Relaxed structures from a DFT study of Al substituting for Ni at the coincidence interface of Pnma NiSi(010) with Ta-terminated WC-type TaN(0001)

They can include metastable forms and reference structures, such as a clean host or a free molecule. Learned potentials proposed many of the starting structures, and made any amorphous part.

A slab (AlN57Ni71Si72Ta76), relaxed in r2SCAN with the first 58 atoms held:
277
Lattice="5.1101 5.5699 0 -15.3303 11.1397 0 0 0 34.4" pbc="T T F"
N -0.074 0.085 13.691
N -1.903 2.437 13.698
N 1.021 2.714 13.693
N -3.801 4.75 13.738
N -0.84 5.051 13.725
N 2.139 5.364 13.677
N 0.242 7.666 13.691
N -10.554 9.184 13.733
N -7.588 9.476 13.725
N -4.634 9.766 13.745
N -12.416 11.509 13.699
N -9.488 11.824 13.68
N -6.497 12.125 13.7
N -11.359 14.149 13.678
N -8.415 14.457 13.674
N -8.675 6.841 13.757
N -5.695 7.109 13.754
N -2.747 7.384 13.77
N -1.7 10.045 13.775
Ta 0.819 4.392 15.137
Ta 1.862 7.042 15.098
Ta -7.904 11.197 15.1
Ta -12.706 13.131 15.128
Ta -9.766 13.466 15.105
Ta -6.839 13.784 15.136
Ta -0.34 1.745 15.156
Ta -2.147 4.115 15.248
Ta 3.726 4.629 15.182
Ta -7.13 6.185 15.24
Ta -4.139 6.348 15.224
Ta -1.116 6.737 15.195
Ta -8.928 8.512 15.241
Ta -5.986 8.781 15.188
Ta -3.072 9.076 15.245
Ta -0.087 9.301 15.15
Ta -13.846 10.562 15.159
Ta -10.824 10.837 15.226
Ta -4.951 11.445 15.183
Si 2.403 5.701 17.246
Ni -6.505 12.171 17.19
Ni 1.123 1.718 17.268
Si -0.159 3.743 17.339
Ni 0.737 7.537 17.307
Si -10.601 8.76 17.346
Si -7.922 10.109 17.319
Si -12.514 11.301 17.301
Si -9.82 14.911 17.269
Ni -1.857 2.303 17.388
Si -2.525 5.937 17.367
Si -5.017 9.732 17.426
Si -2.6 10.581 17.409
Ni -8.991 12.522 17.361
Ni -11.563 13.456 17.361
Si -5.064 4.278 17.529
Ni -9.11 6.964 17.486
Ni -4.237 7.472 17.526
Ni -6.747 7.99 17.485
Ni -1.676 8.162 17.463
Ta -0.317 1.745 6.504
Ta -5.16 3.797 6.535
Ta -2.203 4.093 6.522
Ta 0.757 4.385 6.508
Ta 3.72 4.674 6.5
Ta -7.036 6.136 6.544
Ta -4.082 6.434 6.542
Ta -1.127 6.73 6.529
Ta 1.832 7.024 6.513
Ta -8.913 8.476 6.529
Ta -5.958 8.771 6.54
Ta -3.004 9.069 6.544
Ta -13.758 10.533 6.501
Ta -10.797 10.822 6.509
Ta -7.837 11.113 6.519
Ta -4.88 11.408 6.535
Ta -12.685 13.173 6.5
Ta -9.722 13.462 6.502
Ta -6.761 13.753 6.514
N -0.049 0.083 7.969
N -1.935 2.432 7.981
N 1.026 2.723 7.971
N -3.819 4.775 8.005
N -0.861 5.069 7.99
N 2.1 5.362 7.974
N -8.652 6.82 8.007
N -5.698 7.114 8.014
N -2.743 7.412 8.011
N 0.214 7.707 7.996
N -10.532 9.165 7.986
N -7.575 9.456 7.999
N -4.619 9.752 8.011
N -1.666 10.049 8.014
N -12.418 11.513 7.971
N -9.458 11.803 7.977
N -6.498 12.096 7.99
N -11.344 14.153 7.967
N -8.382 14.444 7.972
Ta -0.329 1.746 9.38
Ta -5.173 3.797 9.415
Ta -2.214 4.091 9.402
Ta 0.746 4.385 9.385
Ta 3.705 4.677 9.376
Ta -7.054 6.139 9.427
Ta -4.097 6.434 9.424
Ta -1.139 6.729 9.409
Ta 1.821 7.023 9.388
Ta -8.934 8.484 9.41
Ta -5.976 8.777 9.421
Ta -3.021 9.071 9.427
Ta -13.776 10.539 9.378
Ta -10.817 10.83 9.388
Ta -7.858 11.123 9.395
Ta -4.899 11.416 9.414
Ta -12.701 13.177 9.376
Ta -9.742 13.469 9.377
Ta -6.782 13.762 9.39
N -0.055 0.083 10.825
N -1.933 2.433 10.835
N 1.021 2.723 10.825
N 2.099 5.359 10.825
N -10.544 9.173 10.845
N -12.426 11.514 10.828
N -9.472 11.806 10.831
N -6.507 12.104 10.843
N -11.352 14.155 10.82
N -8.393 14.45 10.824
N -3.821 4.771 10.867
N -0.863 5.066 10.851
N -8.66 6.827 10.871
N -5.705 7.114 10.878
N -2.748 7.409 10.877
N 0.211 7.704 10.851
N -7.586 9.46 10.856
N -4.627 9.754 10.873
N -1.673 10.047 10.881
Ta -0.326 1.746 12.269
Ta -5.168 3.787 12.303
Ta -2.205 4.087 12.304
Ta 0.755 4.381 12.273
Ta 3.706 4.676 12.267
Ta -7.055 6.138 12.331
Ta -4.093 6.426 12.326
Ta -1.135 6.72 12.303
Ta 1.833 7.02 12.264
Ta -8.935 8.492 12.311
Ta -5.978 8.777 12.313
Ta -3.019 9.066 12.332
Ta -13.778 10.54 12.27
Ta -10.822 10.831 12.289
Ta -7.861 11.127 12.272
Ta -4.901 11.421 12.305
Ta -12.703 13.176 12.261
Ta -9.748 13.473 12.254
Ta -6.784 13.772 12.279
Si -0.543 1.054 18.811
Ni 3.73 4.472 18.805
Si 2.024 2.968 18.881
Ni -14.126 10.653 18.918
Si -7.938 13.867 18.871
Si -3.293 3.024 19.01
Ni -1.585 4.529 19.005
Ni 0.971 5.102 18.956
Si -0.666 6.725 18.988
Ni -11.553 10.017 19.032
Si -10.634 12.152 18.98
Ni -4.059 5.275 19.211
Si -5.776 6.77 19.157
Si -8.239 8.358 19.186
Si -3.163 8.538 19.216
Ni -6.538 10.013 19.182
Si -5.621 12.201 19.241
Ni -1.459 10.082 19.288
Ni -9 10.617 19.264
Ni -3.979 10.696 19.319
Ni -1.573 2.321 20.531
Si 2.684 5.692 20.516
Ni -11.696 13.505 20.543
Ni 1.038 1.653 20.557
Si 0.112 3.824 20.605
Si -12.571 11.312 20.623
Si -10.006 15.005 20.561
Ni 0.984 7.234 20.667
Ni -9.126 12.826 20.693
Si -4.966 3.867 20.832
Si -2.412 5.771 20.77
Ni -1.553 7.936 20.82
Si -10.064 9.393 20.786
Ni -6.626 13.481 20.823
Si -7.497 5.758 20.93
Ni -9.197 7.228 20.932
Ni -4.121 7.264 20.872
Ni -6.657 7.927 20.94
Si -4.997 9.449 20.912
Si -7.455 11.28 20.852
Si -0.587 1.066 22.205
Si 2.009 2.919 22.214
Ni 3.672 4.455 22.212
Si -3.119 2.909 22.319
Ni -1.437 4.427 22.33
Ni 1.115 5.105 22.272
Ni -14.212 10.729 22.263
Si -10.79 12.27 22.298
Si -0.561 6.61 22.381
Ni -11.667 10.064 22.381
Ni -9.118 10.725 22.404
Si -8.25 14.135 22.364
Ni -3.999 5.122 22.465
Si -3.15 8.529 22.511
Ni -1.441 10.025 22.548
Si -5.701 12.217 22.541
Si -5.683 6.643 22.576
Si -8.232 8.535 22.57
Ni -6.548 10.036 22.598
Ni -4.004 10.702 22.592
Ni 1.024 1.679 23.904
Ni -1.497 2.307 23.908
Si 0.193 3.827 23.959
Si 2.71 5.637 23.951
Ni 1.057 7.183 24.007
Si -12.592 11.361 23.998
Ni -9.222 12.892 24.003
Ni -11.775 13.545 23.952
Si -10.103 15.088 23.964
Si -2.4 5.684 24.064
Ni -1.498 7.9 24.059
Si -10.117 9.477 24.08
Ni -6.682 13.541 24.131
Si -4.917 3.853 24.164
Ni -9.21 7.247 24.197
Ni -4.052 7.221 24.184
Si -7.577 11.353 24.163
Si -7.508 5.708 24.276
Ni -6.629 7.888 24.274
Si -4.948 9.42 24.284
Si -3 2.885 25.533
Si -0.643 1.038 25.566
Ni -1.353 4.415 25.622
Si -0.55 6.551 25.623
Ni -14.195 10.787 25.574
Si 1.943 2.826 25.723
Ni 3.627 4.44 25.657
Ni 1.138 5.04 25.651
Ni -11.706 10.168 25.745
Ni -9.192 10.762 25.696
Si -10.721 12.468 25.685
Si -8.325 14.215 25.699
Si -3.001 8.507 25.783
Si -8.341 8.65 25.795
Ni -6.607 10.071 25.795
Si -5.757 12.23 25.793
Ni -3.918 5.027 25.917
Si -5.586 6.579 25.927
Ni -1.314 9.989 25.878
Ni -4.017 10.72 25.938
Ni -6.72 7.986 27.214
Ni 0.857 1.468 27.276
Ni -3.897 7.209 27.322
Ni -9.327 7.398 27.327
Ni -6.83 13.531 27.301
Si -0.019 3.626 27.421
Ni -1.261 7.656 27.402
Si -12.527 11.552 27.367
Ni -11.707 13.746 27.352
Si -2.233 5.652 27.488
Si -7.558 5.991 27.538
Al 1.129 6.917 27.516
Si -10.198 9.457 27.491
Si -10.286 15.9 27.548
Ni -2.58 3.413 27.638
Si -4.913 3.756 27.646
Si -4.958 9.238 27.596
Si -8.003 11.504 27.587
Si 2.317 4.659 27.73
Ni -10.282 11.666 27.793
Si -1.367 1.434 27.934
Ni -2.775 9.453 27.86
Ni -5.859 11.228 27.852
Si -9.282 13.715 27.864

A slab (AlN57Ni71Si72Ta76), relaxed in r2SCAN with the first 58 atoms held:
277
Lattice="5.1101 5.5699 0 -15.3303 11.1397 0 0 0 34.4" pbc="T T F"
N -0.074 0.085 13.691
N -1.903 2.437 13.698
N 1.021 2.714 13.693
N -3.801 4.75 13.738
N -0.84 5.051 13.725
N 2.139 5.364 13.677
N 0.242 7.666 13.691
N -10.554 9.184 13.733
N -7.588 9.476 13.725
N -4.634 9.766 13.745
N -12.416 11.509 13.699
N -9.488 11.824 13.68
N -6.497 12.125 13.7
N -11.359 14.149 13.678
N -8.415 14.457 13.674
N -8.675 6.841 13.757
N -5.695 7.109 13.754
N -2.747 7.384 13.77
N -1.7 10.045 13.775
Ta 0.819 4.392 15.137
Ta 1.862 7.042 15.098
Ta -7.904 11.197 15.1
Ta -12.706 13.131 15.128
Ta -9.766 13.466 15.105
Ta -6.839 13.784 15.136
Ta -0.34 1.745 15.156
Ta -2.147 4.115 15.248
Ta 3.726 4.629 15.182
Ta -7.13 6.185 15.24
Ta -4.139 6.348 15.224
Ta -1.116 6.737 15.195
Ta -8.928 8.512 15.241
Ta -5.986 8.781 15.188
Ta -3.072 9.076 15.245
Ta -0.087 9.301 15.15
Ta -13.846 10.562 15.159
Ta -10.824 10.837 15.226
Ta -4.951 11.445 15.183
Si 2.403 5.701 17.246
Ni -6.505 12.171 17.19
Ni 1.123 1.718 17.268
Si -0.159 3.743 17.339
Ni 0.737 7.537 17.307
Si -10.601 8.76 17.346
Si -7.922 10.109 17.319
Si -12.514 11.301 17.301
Si -9.82 14.911 17.269
Ni -1.857 2.303 17.388
Si -2.525 5.937 17.367
Si -5.017 9.732 17.426
Si -2.6 10.581 17.409
Ni -8.991 12.522 17.361
Ni -11.563 13.456 17.361
Si -5.064 4.278 17.529
Ni -9.11 6.964 17.486
Ni -4.237 7.472 17.526
Ni -6.747 7.99 17.485
Ni -1.676 8.162 17.463
Ta -0.317 1.745 6.504
Ta -5.16 3.797 6.535
Ta -2.203 4.093 6.522
Ta 0.757 4.385 6.508
Ta 3.72 4.674 6.5
Ta -7.036 6.136 6.544
Ta -4.082 6.434 6.542
Ta -1.127 6.73 6.529
Ta 1.832 7.024 6.513
Ta -8.913 8.476 6.529
Ta -5.958 8.771 6.54
Ta -3.004 9.069 6.544
Ta -13.758 10.533 6.501
Ta -10.796 10.822 6.509
Ta -7.837 11.114 6.519
Ta -4.88 11.408 6.535
Ta -12.685 13.173 6.5
Ta -9.722 13.462 6.502
Ta -6.761 13.753 6.514
N -0.048 0.083 7.969
N -1.935 2.432 7.981
N 1.026 2.723 7.971
N -3.819 4.775 8.005
N -0.861 5.069 7.99
N 2.1 5.362 7.974
N -8.652 6.82 8.007
N -5.698 7.114 8.014
N -2.743 7.412 8.011
N 0.214 7.707 7.996
N -10.532 9.165 7.986
N -7.575 9.456 7.999
N -4.619 9.752 8.011
N -1.666 10.049 8.014
N -12.418 11.513 7.971
N -9.458 11.803 7.977
N -6.498 12.096 7.99
N -11.344 14.153 7.967
N -8.382 14.444 7.972
Ta -0.329 1.746 9.38
Ta -5.173 3.797 9.415
Ta -2.214 4.091 9.402
Ta 0.746 4.385 9.385
Ta 3.705 4.677 9.376
Ta -7.054 6.139 9.427
Ta -4.097 6.434 9.424
Ta -1.139 6.729 9.409
Ta 1.821 7.023 9.388
Ta -8.934 8.484 9.41
Ta -5.976 8.777 9.421
Ta -3.021 9.071 9.427
Ta -13.776 10.539 9.378
Ta -10.817 10.83 9.388
Ta -7.858 11.123 9.395
Ta -4.899 11.416 9.414
Ta -12.701 13.177 9.376
Ta -9.742 13.469 9.376
Ta -6.782 13.762 9.39
N -0.055 0.083 10.825
N -1.933 2.433 10.835
N 1.021 2.723 10.825
N 2.099 5.359 10.825
N -10.544 9.173 10.845
N -12.426 11.514 10.828
N -9.472 11.806 10.831
N -6.507 12.104 10.843
N -11.352 14.155 10.82
N -8.392 14.45 10.824
N -3.821 4.771 10.867
N -0.863 5.066 10.851
N -8.66 6.827 10.871
N -5.705 7.114 10.878
N -2.748 7.409 10.877
N 0.211 7.704 10.851
N -7.586 9.46 10.856
N -4.627 9.754 10.873
N -1.673 10.048 10.881
Ta -0.326 1.747 12.269
Ta -5.168 3.787 12.303
Ta -2.205 4.087 12.304
Ta 0.755 4.381 12.273
Ta 3.706 4.676 12.267
Ta -7.055 6.138 12.331
Ta -4.093 6.426 12.326
Ta -1.135 6.72 12.303
Ta 1.833 7.02 12.264
Ta -8.935 8.492 12.311
Ta -5.978 8.777 12.313
Ta -3.019 9.065 12.332
Ta -13.778 10.54 12.27
Ta -10.822 10.831 12.289
Ta -7.861 11.127 12.272
Ta -4.901 11.421 12.305
Ta -12.703 13.177 12.261
Ta -9.748 13.473 12.254
Ta -6.784 13.772 12.279
Si -0.545 1.053 18.81
Ni 3.725 4.471 18.806
Si 2.021 2.964 18.885
Ni -14.13 10.652 18.916
Si -7.94 13.864 18.87
Si -3.295 3.023 19.013
Ni -1.583 4.529 19.008
Ni 0.972 5.101 18.959
Si -0.661 6.727 18.988
Ni -11.559 10.015 19.031
Si -10.643 12.151 18.98
Ni -4.052 5.277 19.213
Si -5.765 6.775 19.161
Si -8.242 8.358 19.182
Si -3.161 8.537 19.218
Ni -6.539 10.005 19.185
Si -5.627 12.191 19.241
Ni -1.454 10.085 19.286
Ni -9.009 10.613 19.257
Ni -3.978 10.694 19.318
Ni -1.575 2.319 20.529
Si 2.677 5.693 20.516
Ni 1.03 1.649 20.56
Si 0.11 3.82 20.605
Si -12.581 11.307 20.62
Ni -11.705 13.501 20.551
Si -10.015 15.003 20.557
Ni 0.985 7.242 20.682
Ni -9.137 12.821 20.686
Si -4.955 3.878 20.838
Si -2.399 5.781 20.773
Ni -1.539 7.941 20.812
Si -10.069 9.385 20.781
Si -7.467 11.277 20.843
Ni -6.633 13.473 20.824
Si -7.495 5.758 20.928
Ni -9.2 7.222 20.92
Ni -4.105 7.267 20.889
Ni -6.654 7.929 20.938
Si -4.988 9.446 20.919
Si -0.594 1.063 22.206
Si 1.994 2.913 22.224
Ni 3.661 4.446 22.206
Si -3.109 2.916 22.331
Ni -1.431 4.439 22.331
Ni 1.107 5.102 22.27
Ni -14.221 10.723 22.266
Si -10.806 12.252 22.293
Si -0.554 6.643 22.415
Ni -11.678 10.053 22.372
Ni -9.127 10.721 22.397
Si -8.265 14.129 22.352
Ni -3.975 5.13 22.478
Si -3.1 8.532 22.523
Ni -1.421 10.03 22.546
Si -5.708 12.207 22.538
Si -5.668 6.645 22.572
Si -8.256 8.529 22.559
Ni -6.568 10.032 22.58
Ni -4.003 10.708 22.59
Ni 1.018 1.67 23.916
Ni -1.504 2.308 23.911
Si 2.695 5.632 23.931
Si -10.123 15.055 23.938
Si 0.174 3.831 23.963
Ni 1.073 7.2 24.026
Si -12.6 11.327 24.012
Ni -9.236 12.866 23.985
Ni -11.79 13.505 23.951
Si -2.32 5.718 24.077
Si -10.121 9.466 24.075
Ni -6.702 13.544 24.102
Si -4.866 3.828 24.158
Ni -3.998 7.242 24.18
Ni -9.223 7.258 24.212
Ni -6.665 7.906 24.235
Ni -1.459 7.909 24.158
Si -4.996 9.407 24.228
Si -7.592 11.323 24.18
Si -7.515 5.69 24.277
Si -0.66 0.99 25.51
Si -2.923 2.847 25.646
Ni 3.597 4.387 25.617
Ni 1.142 5.028 25.63
Ni -14.223 10.747 25.56
Ni -1.319 4.47 25.653
Si -5.563 6.521 25.694
Ni -9.178 10.66 25.736
Si -10.707 12.392 25.674
Si -8.364 14.195 25.663
Si 1.905 2.764 25.779
Ni -3.835 5.039 25.828
Si -0.425 6.624 25.811
Si -3.052 8.611 25.84
Ni -11.718 10.145 25.8
Ni -4.125 10.749 25.767
Si -5.778 12.316 25.801
Si -8.325 8.525 25.918
Ni -1.235 9.977 25.885
Ni -6.662 10.074 25.873
Ni -6.58 7.821 27.182
Ni 0.696 1.359 27.304
Ni 1.367 7.097 27.277
Ni -4.095 7.222 27.321
Ni -1.432 7.894 27.327
Si -12.589 11.619 27.327
Ni -6.976 13.57 27.314
Ni -11.609 13.735 27.325
Si 0.072 3.633 27.431
Si -10.193 9.25 27.443
Si -2.265 5.829 27.464
Si -5.016 9.334 27.471
Si -10.365 15.833 27.519
Si -4.715 3.676 27.611
Si 2.301 4.839 27.632
Si -7.958 11.464 27.596
Ni -2.365 3.616 27.738
Si -1.53 1.481 27.842
Al -8.653 6.742 27.756
Ni -2.899 9.918 27.803
Ni -5.722 11.377 27.826
Ni -10.32 11.527 27.756
Si -9.303 13.606 27.872
Si -6.157 5.718 27.99

A slab (AlN57Ni71Si72Ta76), relaxed in r2SCAN with the first 58 atoms held:
277
Lattice="5.1101 5.5699 0 -15.3303 11.1397 0 0 0 34.4" pbc="T T F"
N -0.074 0.085 13.691
N -1.903 2.437 13.698
N 1.021 2.714 13.693
N -3.801 4.75 13.738
N -0.84 5.051 13.725
N 2.139 5.364 13.677
N 0.242 7.666 13.691
N -10.554 9.184 13.733
N -7.588 9.476 13.725
N -4.634 9.766 13.745
N -12.416 11.509 13.699
N -9.488 11.824 13.68
N -6.497 12.125 13.7
N -11.359 14.149 13.678
N -8.415 14.457 13.674
N -8.675 6.841 13.757
N -5.695 7.109 13.754
N -2.747 7.384 13.77
N -1.7 10.045 13.775
Ta 0.819 4.392 15.137
Ta 1.862 7.042 15.098
Ta -7.904 11.197 15.1
Ta -12.706 13.131 15.128
Ta -9.766 13.466 15.105
Ta -6.839 13.784 15.136
Ta -0.34 1.745 15.156
Ta -2.147 4.115 15.248
Ta 3.726 4.629 15.182
Ta -7.13 6.185 15.24
Ta -4.139 6.348 15.224
Ta -1.116 6.737 15.195
Ta -8.928 8.512 15.241
Ta -5.986 8.781 15.188
Ta -3.072 9.076 15.245
Ta -0.087 9.301 15.15
Ta -13.846 10.562 15.159
Ta -10.824 10.837 15.226
Ta -4.951 11.445 15.183
Si 2.403 5.701 17.246
Ni -6.505 12.171 17.19
Ni 1.123 1.718 17.268
Si -0.159 3.743 17.339
Ni 0.737 7.537 17.307
Si -10.601 8.76 17.346
Si -7.922 10.109 17.319
Si -12.514 11.301 17.301
Si -9.82 14.911 17.269
Ni -1.857 2.303 17.388
Si -2.525 5.937 17.367
Si -5.017 9.732 17.426
Si -2.6 10.581 17.409
Ni -8.991 12.522 17.361
Ni -11.563 13.456 17.361
Si -5.064 4.278 17.529
Ni -9.11 6.964 17.486
Ni -4.237 7.472 17.526
Ni -6.747 7.99 17.485
Ni -1.676 8.162 17.463
Ta -0.317 1.745 6.504
Ta -5.16 3.797 6.535
Ta -2.203 4.093 6.522
Ta 0.757 4.385 6.508
Ta 3.72 4.674 6.5
Ta -7.036 6.135 6.544
Ta -4.082 6.434 6.542
Ta -1.127 6.73 6.529
Ta 1.832 7.024 6.513
Ta -8.913 8.476 6.529
Ta -5.958 8.771 6.54
Ta -3.004 9.069 6.544
Ta -13.758 10.533 6.501
Ta -10.797 10.822 6.509
Ta -7.837 11.113 6.519
Ta -4.88 11.408 6.535
Ta -12.685 13.173 6.5
Ta -9.722 13.462 6.502
Ta -6.761 13.753 6.514
N -0.048 0.083 7.969
N -1.935 2.432 7.981
N 1.026 2.723 7.971
N -3.819 4.775 8.005
N -0.861 5.069 7.99
N 2.1 5.362 7.974
N -8.652 6.82 8.007
N -5.698 7.114 8.014
N -2.743 7.412 8.011
N 0.214 7.707 7.996
N -10.532 9.165 7.986
N -7.575 9.456 7.999
N -4.619 9.752 8.011
N -1.666 10.049 8.014
N -12.418 11.513 7.971
N -9.458 11.803 7.977
N -6.498 12.096 7.99
N -11.344 14.153 7.967
N -8.382 14.444 7.972
Ta -0.329 1.746 9.38
Ta -5.173 3.797 9.415
Ta -2.214 4.091 9.402
Ta 0.746 4.385 9.385
Ta 3.705 4.677 9.376
Ta -7.054 6.139 9.427
Ta -4.097 6.434 9.424
Ta -1.139 6.729 9.409
Ta 1.821 7.023 9.388
Ta -8.934 8.484 9.41
Ta -5.976 8.777 9.421
Ta -3.021 9.071 9.427
Ta -13.776 10.539 9.378
Ta -10.817 10.83 9.388
Ta -7.858 11.123 9.395
Ta -4.899 11.416 9.414
Ta -12.701 13.177 9.376
Ta -9.742 13.469 9.376
Ta -6.782 13.762 9.39
N -0.055 0.083 10.825
N -1.933 2.433 10.835
N 1.021 2.723 10.825
N 2.099 5.359 10.825
N -10.544 9.173 10.845
N -12.426 11.514 10.828
N -9.472 11.806 10.831
N -6.507 12.104 10.843
N -11.352 14.155 10.82
N -8.392 14.45 10.824
N -3.821 4.771 10.867
N -0.863 5.066 10.851
N -8.66 6.827 10.871
N -5.705 7.114 10.878
N -2.748 7.409 10.877
N 0.211 7.704 10.851
N -7.586 9.46 10.856
N -4.627 9.754 10.873
N -1.673 10.048 10.881
Ta -0.326 1.747 12.269
Ta -5.168 3.787 12.303
Ta -2.205 4.087 12.304
Ta 0.754 4.381 12.273
Ta 3.706 4.676 12.267
Ta -7.055 6.138 12.331
Ta -4.094 6.426 12.326
Ta -1.135 6.72 12.303
Ta 1.833 7.02 12.264
Ta -8.935 8.492 12.311
Ta -5.978 8.777 12.313
Ta -3.019 9.065 12.332
Ta -13.778 10.54 12.27
Ta -10.822 10.831 12.289
Ta -7.861 11.127 12.272
Ta -4.901 11.421 12.305
Ta -12.703 13.177 12.261
Ta -9.748 13.473 12.254
Ta -6.784 13.772 12.279
Si -0.544 1.051 18.802
Ni 3.733 4.472 18.8
Si 2.024 2.976 18.874
Ni -14.122 10.656 18.907
Si -7.913 13.855 18.858
Si -3.303 3.03 19.011
Ni -1.591 4.533 19.006
Ni 0.963 5.11 18.953
Si -0.674 6.732 18.992
Ni -11.546 10.015 19.03
Si -10.628 12.148 18.975
Ni -4.064 5.28 19.216
Si -5.772 6.778 19.167
Si -8.231 8.351 19.192
Si -3.167 8.53 19.224
Ni -6.531 10.004 19.181
Si -5.614 12.191 19.241
Ni -1.461 10.084 19.287
Ni -8.995 10.612 19.26
Ni -3.975 10.689 19.326
Ni 1.038 1.654 20.538
Ni -1.581 2.324 20.514
Si 2.677 5.701 20.501
Ni -11.69 13.506 20.529
Si -9.994 14.999 20.543
Si 0.103 3.822 20.591
Si -12.566 11.318 20.607
Ni 0.974 7.244 20.672
Ni -9.115 12.821 20.682
Si -4.981 3.884 20.848
Si -2.42 5.778 20.778
Ni -1.558 7.941 20.824
Si -10.048 9.385 20.787
Si -7.448 11.271 20.848
Ni -6.614 13.474 20.818
Si -7.492 5.742 20.949
Ni -9.187 7.221 20.939
Ni -4.122 7.265 20.905
Si -4.992 9.444 20.927
Ni -6.653 7.92 20.955
Si -0.586 1.06 22.175
Si 2.004 2.925 22.188
Ni 3.676 4.449 22.175
Ni 1.104 5.108 22.242
Ni -14.203 10.731 22.242
Si -3.127 2.923 22.312
Ni -1.443 4.434 22.324
Si -10.776 12.263 22.277
Si -8.242 14.136 22.345
Si -0.575 6.625 22.399
Ni -11.659 10.064 22.356
Ni -9.109 10.723 22.41
Ni -4.002 5.125 22.493
Si -5.694 12.211 22.54
Si -5.691 6.642 22.61
Si -8.229 8.53 22.584
Si -3.129 8.517 22.553
Ni -6.549 10.032 22.601
Ni -1.442 10.023 22.593
Ni -4.004 10.693 22.611
Ni 1.032 1.675 23.87
Ni -1.507 2.302 23.87
Si 0.183 3.812 23.917
Si 2.702 5.626 23.897
Ni -11.774 13.539 23.901
Si -10.091 15.07 23.919
Ni 1.065 7.178 23.98
Si -12.573 11.356 23.981
Ni -9.205 12.895 23.991
Si -2.365 5.699 24.081
Ni -1.475 7.883 24.146
Si -10.135 9.495 24.081
Ni -6.681 13.554 24.107
Si -4.892 3.824 24.185
Ni -4.049 7.218 24.214
Ni -9.221 7.254 24.207
Si -7.554 11.347 24.181
Si -7.528 5.691 24.324
Ni -6.644 7.887 24.313
Si -4.994 9.432 24.302
Si -0.651 0.995 25.461
Ni -14.192 10.785 25.52
Si -2.937 2.803 25.599
Ni -1.33 4.41 25.59
Ni 3.615 4.399 25.575
Ni 1.157 4.975 25.586
Si -0.412 6.548 25.743
Ni -9.191 10.795 25.664
Si -10.723 12.515 25.658
Si -8.297 14.234 25.688
Si 1.919 2.743 25.759
Si -3.048 8.548 25.8
Si -8.356 8.69 25.794
Ni -11.708 10.239 25.808
Si -5.793 12.291 25.809
Ni -3.877 4.998 25.893
Si -5.594 6.505 25.908
Ni -1.297 9.949 25.932
Ni -4.096 10.743 25.934
Ni -6.62 10.15 25.955
Ni -6.749 7.912 27.149
Ni 1.398 6.994 27.214
Ni 0.65 1.349 27.282
Ni -3.961 7.199 27.294
Ni -9.343 7.389 27.339
Ni -1.356 7.746 27.326
Si -12.612 11.706 27.332
Si 0.023 3.607 27.396
Si -2.221 5.732 27.419
Si -10.161 9.46 27.439
Ni -6.856 13.574 27.354
Ni -11.624 13.842 27.352
Si -4.716 3.503 27.489
Si -7.596 5.94 27.524
Si -10.318 15.837 27.468
Si 2.287 4.745 27.622
Si -5.061 9.209 27.619
Ni -2.411 3.548 27.702
Si -8.078 11.458 27.675
Ni -10.372 11.662 27.736
Si -1.543 1.422 27.851
Ni -2.898 9.433 27.886
Si -9.248 13.672 27.858
Al -5.74 11.438 28.392
